Computed values

[r²SCAN] Cu3Pt (space group R-3m, no. 166), on the lattice of Cu3Ni: min. optical phonon freq. at Γ (imag. as negative) = -35.96 cm^-1
[PET-OMAD-S (machine-learned potential)] SrCaAuSb (space group F-43m): polycrystalline longitudinal elastic wave velocity v_l = 3.312 km/s, transverse sound velocity v_t of the polycrystalline aggregate = 1.812 km/s, Debye temperature from elastic constants = 200.1 K
[PET-OMAD-S (machine-learned potential)] Y3AuZn2 (space group P-3m1): V/N = 22.0 A^3/atom
[GGA-PBEsol] VAu3 (space group P4/nmm, no. 129): V/N = 16.1 A^3/atom
[PBEsol+DMFT] Ti6CoCuRh4 (space group I4/mmm, no. 139): theoretical band gap = 0.00 eV
[BEEF-vdW] GaAlB3N5 (space group R3m, no. 160), at 10 GPa: V/N = 7.7 A^3/atom
[WC] BaLiCuSi (space group R3m, no. 160) (remark: doubtful: it includes the strain energy of another functional's geometry): ΔH_f = -0.30 eV atom⁻¹
[rVV10] PoCl (space group C2/m, no. 12), +0.75% biaxial strain in the (001) plane: theoretical E_g^dir = 0.341 eV
[GGA-PBEsol] YZr2Ni (space group P4mm, no. 99): ΔH_f = -0.17 eV atom⁻¹
[vdW-DF-C09] ZrIrAl (space group P63/mmc, no. 194) (remark: doubtful: it includes the strain energy of another functional's geometry): ΔH_f = -0.72 eV atom⁻¹
[HISS] Ti4IrAg (space group P4/mmm, no. 123): V/N = 16.2 A^3/atom
[GGA-PBEsol] Bi6WO12 (space group R-3, no. 148): hole effective mass (harmonic mean over directions) = 1.059 m_e, Voigt–Reuss–Hill shear modulus = 32.36 GPa, isotropic Young's modulus in the Voigt–Reuss–Hill (VRH) scheme = 86.73 GPa, elastic stiffness c11 = 129.2 GPa, elastic stiffness c12 = 66.36 GPa